According to HSE06 ΔSCF on r2SCAN geometries, a cadmium–tin defect pair (Cd_Ga–Sn_Ga) in Ga1 N1 (charge 0, atom: N with 2 Ga at 1.91 Å, 1 Sn at 2.01 Å and 1 Cd at 2.21 Å, 2.0 Å from the defect) (remark: such values missed their lab check) has a ΔBE(N 1s) vs. defect-free bulk of -0.20 eV.
At the PBEsol ΔSCF on r2SCAN+rVV10 geometries level, an N atom (in C4H13N2Si; bonded to H, C and Si; donating an H bond to N) of the adsorbed product of the step N-SiH2(NHtBu)* + NH2 → N-SiH(NH2)(NHtBu)* + H (earlier: SiH2(NHtBu)2 binds at N-H and loses NHtBu as tBuNH2) on β-Si3N4(0001) surface with 6.0 NH2 and 6.0 NH groups per nm² (adsorbate coverage of 0.67 per nm²) (remark: not checked against measurements; the product may have lower forms) shows a core-level N 1s binding-energy shift (relative to N bonded to H, C and Si in gaseous SiH2(NHtBu)2) of -1.62 eV.
At the PBEsol ΔSCF on r2SCAN geometries level, Ta on Hf's site next to interstitial N in monoclinic HfO2 (space group P21/c) (charge 0, on the O site with 3 Hf at 2.04 to 2.14 Å, atom: N with 1 O at 1.49 Å, 1 Ta at 2.04 Å and 2 Hf at 2.16 to 2.22 Å, part of the defect) (remark: such values missed their lab check) shows a N 1s core-level binding energy shift relative to substitutional N on the O site in charge state -1 of 2.61 eV.
At the PBEsol ΔSCF on r2SCAN+rVV10 geometries level, an N atom (in C6H18N3Zr; bonded to 2 C and Zr; one of 3 alike) of the adsorbed product of the step O-H* + Zr(NMe2)4 → O-Zr(NMe2)3* + HNMe2 on Ge(100)-2×1 surface saturated with H–Ge–Ge–OH dimers, all oriented the same way within a row (adsorbate coverage of 0.78 per nm²) (remark: not checked against measurements; the product may have lower forms) shows a N 1s binding energy shift with respect to N bound to 2 C and one Zr in gas-phase TDMAZr of -0.30 eV.
At the r2SCAN ΔSCF on r2SCAN+rVV10 geometries level, an N atom (in C4H12NOSi; bonded to H, C and Si; accepting an H bond from O, donating an H bond to O) of the adsorbed product of the step O-SiH2(NHtBu)* + OH → O-SiH(NHtBu)(OH)* + H (earlier: SiH2(NHtBu)2 binds at O-H and loses NHtBu as tBuNH2) on silanol-terminated SiO2 (α-cristobalite, (101) face) with 4.9 single ≡Si–OH sites per nm² (adsorbate coverage of 0.61 per nm²) (remark: not checked against measurements; the product may have lower forms) shows a core-level N 1s binding-energy shift (relative to N bonded to H, C and Si in gaseous SiH2(NHtBu)2) of 0.45 eV, an initial-state part of the N 1s shift (relative to N bonded to H, C and Si in gaseous SiH2(NHtBu)2) of 1.12 eV and a final-state (screening) part of the N 1s shift (relative to N bonded to H, C and Si in gaseous SiH2(NHtBu)2) of -0.67 eV.
According to PBEsol ΔSCF on HSE06 geometries, an N atom (bonded to 3 Si at 1.72 to 1.74 Å; 2.5 Å from the defect's centre; 3.2 Å into the amorphous Si3N4 from the interface) at an N dangling bond (backed by two Si) with Se in place of the N (charge 0; 5.6 Å into the amorphous Si3N4 from the interface) in a stack of SiO2 with an underlying Si3N4 layer (remark: atoms' shifts narrowly missed their lab check; one small model of the interface) has a ΔBE (N 1s, same atom, with defect minus without) of -0.46 eV, an initial-state contribution to the N 1s core-level shift relative to the same atom without the defect of -0.45 eV and a final-state relaxation contribution to the N 1s BE shift vs. the same atom with no defect of -0.01 eV.
At the HSE06 ΔSCF on r2SCAN geometries level, an iron-for-boron substitution in c-BN (charge +1, atom: N with 3 B at 1.56 Å and 1 Fe at 1.74 Å, 1.7 Å from the defect) (remark: such values missed their lab check) shows a ΔBE(N 1s) vs. defect-free bulk of 0.73 eV.